DFT results

- Ti3PdNi3P4 in Pm: PBEsol DOS within ~0.4 eV of EF 0.460 states/eV per atom
- Pd₃AgCu₂ in P4/mmm: PBEsol DOS within ~0.4 eV of EF 1.054 states/eV per atom